Compound; Space group; System; Theory; Remark; Result
amorphous Si3N4 with 4.3 NH2 and 4.3 NH per nm²; -; AlCl3 adsorbed, 1.16 nm² cell, gas at 10 Pa; transition-state theory on HSE06-D3(BJ)//r²SCAN+rVV10; "not checked against measurements; one patch of a glass that a learned potential made; the slab has a lower form"; log10 of the equilibrium site occupancy (fraction of sites) by the intact molecule at 250 °C, neglecting reactions 0.0
hexagonal SiC; P63mc, hexagonal; germanium substituting for silicon at a double Shockley-type stacking fault on (0001), (6,2) in Zhdanov notation,, 4H polytype, Zhdanov notation read toward the Si face, charge state 0, relative to the same defect at the bulk h site; r²SCAN (VASP); not checked against measurements; "relative energy of the site in a cubic-stacked layer 0.9 Å from the fault centre towards the anion-terminated face 0.018 eV; segregation energy in a cubic-stacked layer 1.6 Å from the fault centre towards the cation face 0.018 eV; relative energy of the site in a cubic-stacked layer 3.5 Å from the fault centre towards the anion-terminated face 0.018 eV; segregation energy in a cubic-stacked layer 4.1 Å from the fault centre towards the cation face 0.020 eV; segregation energy in a cubic-stacked layer 14.2 Å from the fault centre towards the cation face 0.033 eV"
BH2(OH2)⁺ → H2O⁺ + BH2 (gas phase); -; -; ωB97M-V//ωB97X-D3(BJ); not checked against measurements; energy change on dissociation at 0 K 7.53 eV
H/Si(100)-(2×1) at 1 ML coverage (one H on each dimerized Si); -; band of the C-H stretch of CH bonded to two C and Ru (5 modes per cell) at the reacting site after the step Si-H* + RuCp2 → Si-Ru(C5H5)* + CpH, 1.2 nm² surface cell; r²SCAN+rVV10; the product may have lower forms; "mean length of the bonds involved in the stretch 1.080 Å; interatomic force constant along the bond axis, from the Cartesian Hessian 34.1 eV/Å²"
OH-terminated α-cristobalite SiO2(101) bearing 4.9 single Si–OH groups per square nanometer; -; "N atom (in a molecule with no bond to the surface; bonded to 2 C and Si; accepting an H bond from O) of intact adsorbed SiH3(NiPr2), areal coverage of 0.61 per square nanometer"; HSE06 ΔSCF on r²SCAN+rVV10 geometries; its lab check passed, but had no case like this; N 1s BE (vs. E_vac of the adsorbate-free surface, one-point calibration to experiment) 404.16 eV
gaseous GaCl(NH2)2; -; name: diamidochlorogallium; ωB97M-V//ωB97X-D3(BJ); -; "Ga 4s weight in the excess-electron MO of the relaxed anion 29 %; Ga 4p weight in the excess-electron MO of the relaxed anion 28 %; N 2p weight in the excess-electron MO of the relaxed anion 18 %; Cl 3p weight in the excess-electron MO of the relaxed anion 8 %; share of the attached electron's orbital in the relaxed anion not accounted for by the isolated atoms' occupied shells 11 %; RMS radius of the excess-electron orbital in the relaxed anion 2.1 Å"
octafluorocyclobutane adsorbed on bare amorphous InGaZnO4; -; molecular adsorption, coverage 0.86 nm⁻²; HSE06-D3//r²SCAN+rVV10; "not checked against measurements; one small patch, and a learned potential made the glass"; adsorption energy (negative if bound) -0.60 eV
gas-phase reaction Ir(hfac)(CO)2 + H2 → IrH(CO)2 + Hhfac; -; hfac: hexafluoroacetylacetonato; transition-state theory on CCSD(T)//ωB97M-V; "not checked against measurements; the saddle lies below the separated products; oxidative addition wasn't searched"; "decadic logarithm of the rate per molecule (s⁻¹) at T = 200 °C with 100 Pa of the co-reactant -9.9; decadic logarithm of the rate per molecule (s⁻¹) at T = 300 °C with 100 Pa of the co-reactant -6.2; decadic logarithm of the rate per molecule (s⁻¹) at T = 400 °C with 100 Pa of the co-reactant -4.3"
O_i in a-In-Ga-O (In:Ga = 1:1); -; site geometry at q = 0: peroxide, O(1)–Ga 2.00 Å, O(1)–In 2.16 Å, O(2)–In 2.22, 2.34, 2.53 Å; HSE06; "a learned potential made the glass; not checked against measurements, and a related check on crystals missed; one site in one model"; charge-state transition level (0/2−) referenced to the VBM 1.86 eV
cubic Al3Sc; Pm-3m, cubic; substrate-free layer, 3.03 nm thick, parallel to the (110) plane, 21-layer slab, Al-terminated on both sides; RPBE on rescaled r²SCAN geometries; -; Fermi-level DOS per atom 0.405 states/(eV atom)
a-In–Ga–Zn–O with cation ratio In:Ga:Zn = 4:2:3; -; "O atom (bonded to 1 In and 3 Zn; 3.94 Å from the defect) at an O vacancy (charge +2; the missing O was bonded to 1 In, 1 Ga and 1 Zn; nearest metals Zn at 2.1 Å, Ga at 2.4 Å, In at 2.5 Å, In at 3.0 Å and Zn at 3.0 Å)"; r²SCAN; "not checked against measurements; a learned potential made the glass; without the cell's charged background, about 0.2 eV higher per unit of positive charge; with the core hole its sign may differ"; "O 1s XPS binding energy shift (initial-state approximation) referenced to the mean of all O sites in the defect-free film -0.40 eV; initial-state ΔBE(O 1s) vs. the same atom without the defect -0.38 eV"
hexagonal Ru; P63/mmc, hexagonal; (0001) cleavage through a layer of interstitial H, Γ_H = 3.95 nm⁻² (1 per 4 primitive 2D cells), cell charge q = 0, cleavage between atomic planes spaced by 2.13 Å, pre-cleavage state with H in the host; r²SCAN; -; "net Bader charge of hydrogen -0.22 e; minimum H-Ru distance 1.935 Å; length increase ΔL perpendicular to the sheet -0.02 Å"
rutile TiO2 with 1 Ca for Ti and 2 Ta for Ti in 8 formula units; -; lowest arrangement found, stress-free, space group Cm; r²SCAN+rVV10; not checked against measurements; maximum atomic displacement of O relative to its ideal position 0.30 Å
AlMe3 adsorbed on a free monolayer of MoS2; -; molecular adsorption, coverage 0.72 nm⁻²; r²SCAN+rVV10; -; "net charge of the adsorbed species by Bader partitioning 0.02 e; adsorption-induced vacuum level shift 0.24 eV"
zinc-blende InP; F-43m, cubic; Li incorporated on the In sublattice, in the q = -2 charge state; HSE06 (partly with r²SCAN force constants) + T-matrix; "not checked against measurements; the defect's scattering is probably a little low; a weak resonance can come from the cell's size; the change in the bonds probably reaches beyond the atoms calculated"; frequency of resonant phonon scattering 3.1 THz
the gas-phase dissociation GeI2 → GeI + I; -; -; PBE0-D3(BJ)//ωB97X-D3(BJ); not checked against measurements; energy required to break the bond at T = 0 K 2.74 eV
Al-V co-doped m-ZrO2 (P21/c), 9.38 cat% Al and 9.38 cat% V; -; zero stress, one Zr26Al3V3O64 special quasirandom structure (SQS); r²SCAN+rVV10; -; "effective CN of O 2.9; mean bond length of oxygen atoms 2.045 Å"
the gas-phase dissociative electron attachment e⁻ + TeH(NCO) → TeH + NCO⁻; -; -; ωB97M-V//ωB97X-D3(BJ); not checked against measurements; thermodynamic energy threshold E_thr at 0 K -1.13 eV
anatase TiO2 with 1 Mg for Ti and 1 interstitial Mg in 8 formula units; -; lowest arrangement found, stress-free; GGA-PBEsol; "the same calculation in r2SCAN+rVV10 missed its lab check; these methods wrongly put other TiO2 phases below rutile"; E − E_rutile -42.1 meV per formula unit
the gas-phase reaction Ge(CF3)4 → Ge(CF3)3 + CF3; -; -; a collision-limit estimate on ωB97M(2)//PBE0-D3(BJ); not checked against measurements; "upper-bound log10 k(p→∞) at 200 °C, with k in s⁻¹ -13.8; upper-bound log10 k(p→∞) at 300 °C, with k in s⁻¹ -7.8; upper-bound log10 k(p→∞) at 400 °C, with k in s⁻¹ -3.6"
Pca2₁ Hf0.5Zr0.5O2 with 6.25% Gd on cation sites, compensated by vacancies on 1.56% of O sites; -; (001)-oriented film at -1% epitaxial strain, biaxial, one Hf15Zr15Gd2O63 special quasirandom structure, uniform switching through the Pbcm phase, oxygen ions passing through the cation planes; r²SCAN+rVV10; 4f levels left out; "average volume per cation in the transition-state structure 33.00 Å³; theoretical band gap (at the transition state) 3.88 eV"
H-terminated Si0.5Ge0.5(100)-(2×1) (one H per dimer atom); -; "Ru atom (in C12H15Ru; bonded to H and 7 C, and to Si of the surface) of reacted (benzene)(1,3-cyclohexadiene)ruthenium (turned into C12H15Ru (with H from the slab, on Si)), areal coverage of 0.82 per square nanometer"; r²SCAN ΔSCF on r²SCAN+rVV10 geometries; "its lab check passed, but had no case like this; one random arrangement of the alloy; its calibration, in a metal, may not carry over; other products may be lower; less sure for a transition metal in a compound"; Ru 3d5/2 BE (vs. E_vac of the adsorbate-free surface, one-point calibration to experiment) 284.71 eV
substrate-free ZrO2 film with a thickness of 8 cation layers, cut parallel to the (110) plane of the polar Pca21 crystal; -; polar axis ∥ c, 3 O_ads (peroxide)/37 Å² on each face; PBEsol on r²SCAN+rVV10 geometries; not checked against measurements; "surface energy σ (mean of both faces, relative to the crystal and free O2 at 0 K) 1.90 J/m²; total energy referenced to the bulk monoclinic (P21/c) crystal and isolated O2 molecules at T = 0 K 604.0 meV per cation; parent bulk phase energy with the monoclinic (P21/c) bulk set to zero 52.3 meV per cation; peroxide formation energy per added O, referenced to the clean slab and O2 (negative = exothermic) 0.291 eV; abs. face-to-face vacuum-level offset 0.00 eV"
NH* + O* -> OH* + N* step on the Rh(111) slab; -; -; optB88-vdW//rev-vdW-DF2; not checked against measurements; ΔE of reaction with adsorbates at infinite separation 0.40 eV
β-Ga2O3; C2/m, monoclinic; La incorporated on the Ga sublattice, octahedral Ga position, charge q = 0, defect density 1e20 cm⁻³, isotropic average; HSE06 (partly with r²SCAN force constants) + T-matrix and Boltzmann transport; the same calculation in r2SCAN missed its lab check; "phonon thermal conductivity at 300 K with the defect's mass mismatch but unchanged force constants 15.1 W/m·K; lattice thermal conductivity κ_L at 300 K including only the force-constant perturbation of the defect 12.5 W/m·K"
In2O3(111) (bixbyite, hydroxylated, 3.4 bridging OH/nm²); -; band of the O-H stretch of OH bonded to two In (3 modes per cell), 1.8 nm² surface cell; rev-vdW-DF2; such values missed their lab check in r2SCAN+rVV10; intensity-weighted average harmonic wavenumber 3668 cm⁻¹
Ir(110)-(1×2), with missing rows; -; -; r²SCAN+rVV10; -; Ir d-band center relative to E_F, topmost layer -2.12 eV
gaseous InCl3(py); -; name: trichloro(pyridine)indium; ωB97X-D3(BJ); -; "r(In-Cl) (center to ligand) 2.324 Å; distance between In and N 2.238 Å; smallest Cl–In–Cl bond angle 116 °; maximum Cl–In–Cl valence angle 119 °; minimum bond angle θ(Cl–In–N) 99 °; θ_max(Cl–In–N) 102 °"
GaN(0001) with three NH2 and one NH3 per four surface Ga atoms (one adsorbate on each); -; "band of the N-H stretch of hydrogen-bonded NH3 bonded to Ga (the 3rd highest in wavenumber of 3 such; 3 modes per cell), 1.0 nm² surface cell"; r²SCAN+rVV10; "the slab has an unscreened polarization field; rough for a hydrogen-bonded group"; anharmonic wavenumber estimated from a Morse potential 2792 cm⁻¹
oxygen vacancy (V_O) in amorphous indium gallium zinc oxide with In:Ga:Zn = 3:1:2; -; mean across sites, E_F at CBM, reservoir ½O2; HISS; "a learned potential made the glass; not checked against measurements; some of its traps are shallow in r2SCAN, and may ionise in a larger cell"; E^f (q = 0) 3.72 eV
Pca2₁ Hf0.5Zr0.5O2 with 6.25% Y on cation sites, compensated by vacancies on 1.56% of O sites; -; (001) thin film under +1% epitaxial strain, equal biaxial, one Hf15Zr15Y2O63 SQS supercell, single-domain, Cartesian 1 along the longest lattice vector of the polar cell, 3 along +P with fluorite as the zero of polarization; LDA; not checked against measurements; "elastic stiffness constant C44 84 GPa; elastic stiffness constant C55 80 GPa; elastic stiffness constant C66 113 GPa"
missing O atom with H added, near the boundary of amorphous HfO2 on amorphous In3GaZn2O8; -; in the amorphous In3GaZn2O8, 1.2 Å away from interface 1; HSE06; "one site in one model; the defect moves or rebonds away from this site; a lower structure may be missing; the passivant doesn't stay bonded at the defect; not checked against measurements"; "binding energy of H relative to interstitial H at 6.3 Å into the amorphous In3GaZn2O8, positive for bound, E_F at the a-In3GaZn2O8 midgap -1.96 eV; binding energy of H relative to interstitial H at 6.3 Å into the amorphous In3GaZn2O8, positive for bound, E_F at the a-In3GaZn2O8 CBM 0.05 eV"